According to optB88-vdW, Mg₃Pt₂Cd₂ in R3̄m has a N(E) within ~0.2 eV of EF of 0.358 states/eV per atom.
According to PBEsol, CrB-type niobium monoboride (-2% uniaxial strain along [100]) has a N(E) within ~0.2 eV of EF of 0.238 states/eV per atom, a ⟨vF⟩ of 6.131 10⁵ m/s, a total energy per atom referenced to zero strain of 6.262 meV per atom and an applied uniaxial stress (σ > 0 for tension) of -9.034 GPa.
According to r²SCAN, Zr2Ni4ZnAl in P-3m1 has an atomic volume of 14.4 Å^3/atom.
At the LDA level, Pb₃AsClBr₂ in P4/mmm shows a calculated E_gap of 0.00 eV.
According to GW (G0W0 from r2SCAN), AgGaSO in P1 (P1 order with 60% unlike pairs) (remark: doubtful: a label or description may not fit the structure that was computed) has a calculated E_gap of 1.84 eV.
At the PET-OMat-S (machine-learned potential) level, V₂Mn₃Al in P4/mmm shows a C44 of 85.28 GPa, a Poisson's ratio from the Hill-averaged bulk and shear moduli of 0.227, a polycrystalline longitudinal elastic wave velocity vl of 6.425 km/s, a polycrystalline transverse sound velocity of 3.818 km/s and an elastic Debye temperature θD of 546.7 K.
According to r2SCAN+rVV10, InGa₂N₂Sb in P3m1 (on the lattice of InAl2N2Sb) has a mean nearest-neighbor separation of 2.103 Å and a mean radius of the first coordination shell around the gallium site of 1.973 Å.
At the r²SCAN level, Ta3Co4Ag in P3m1 (remark: doubtful: it includes the strain energy of another functional's geometry) shows a heat of formation of 0.34 eV atom⁻¹.
At the HSE06 level, ScBiO₄ in Cmmm (-0.5% biaxial strain in the (010) plane) shows a lattice parameter along the a axis of 6.687 Å, a lattice constant b of 7.003 Å, a c of 3.255 Å, a density ρ of 6.928 g cm⁻³, a mean nearest-neighbor separation of 2.072 Å and a shortest bond length from O to its first coordination sphere of 2.037 Å.
According to PBEsol, AlInS2 in R-3m has a heat of formation of -0.78 eV atom⁻¹.
At the r2SCAN+rVV10 level, SiC2N4 in Pn-3m (+3.6% biaxial strain in the (111) plane, other dimensions held) shows an E_onset (α = 10 μm⁻¹) of 4.763 eV, a R(589 nm) of 6.639 %, a real refractive index (589 nm) of 1.694, an extinction coefficient κ (λ = 589 nm) of 0.000, a real refractive index (193 nm) of 1.217 and an extinction coefficient κ (λ = 193 nm) of 1.252.
According to PBEsol, ScInPbCl6 in P312 (remark: without LO-TO splitting) has a top zone-centre optical mode of 270 cm-1.